DFT results

An H atom (neighbours Ga at 1.63 Å (which has 3 O), In at 2.29 Å (4 O), In at 2.34 Å (5 O); nearest O at 2.64 and 2.65 Å) at an O vacancy holding one H (charge +1; as H on metal; the missing O was bonded to 2 In, 1 Ga and 1 Zn; nearest metals Ga at 1.8 Å, In at 2.2 Å, In at 2.3 Å, Zn at 2.4 Å and In at 3.6 Å) in amorphous InGaZnO4 cooled from the melt at 270 K/ps was studied in LAK on r2SCAN geometries (remark: such values missed their lab check, which had only other elements; a learned potential made the glass), where its ²H quadrupole coupling constant C_Q equals 0.060 MHz and its asymmetry η_Q of the quadrupole coupling tensor equals 0.17.